PBEsol run on WNb3HfC5 (#160), neutral C monovacancy (V(C)) (site 4 of 5), 40-atom cell, from the pure elements finished: formation energy = -0.31 eV
PET-OMat-S (machine-learned potential) run on ZnPdLa2 (#11), neutral Pd monovacancy (V(Pd)), 32-atom cell, from the pure elements finished: formation energy = 2.19 eV
PET-OMAD-S (machine-learned potential) run on NbZr3HfN5 (#107), neutral Hf monovacancy (V(Hf)), 50-atom cell, from the pure elements (remark: doubtful: the cells may differ in a second way, such as a distortion that only some of them made, so their differences needn't come from the stated change) finished: formation energy = 2.47 eV
r²SCAN+D3(BJ)+SOC run on MgY2Al (P4/mmm), neutral Y-on-Al antisite, 32-atom cell, from the pure elements finished: formation energy = 1.89 eV
r²SCAN run on Cr3Se4 (P-1), neutral Se vacancy (4-fold site), 28-atom cell, Cr-rich (remark: doubtful: it includes the strain energy of another functional's geometry) finished: formation energy = 0.79 eV
PET-OMat-S (machine-learned potential) run on PtFeSc2 (#225), neutral Pt antisite on the Fe site (Pt(Fe)), 32-atom cell, from the pure elements finished: formation energy = -2.27 eV
r²SCAN run on KB2SbO6 (#148), neutral O interstitial (O(i)), 40-atom cell, from the pure elements finished: formation energy = 1.88 eV
HSE06 run on Cd4Hg2SeTe5 (P3m1), neutral Cd-on-Hg antisite (next to 1 Se and 3 Te), 36-atom cell, from the pure elements finished: formation energy = -0.71 eV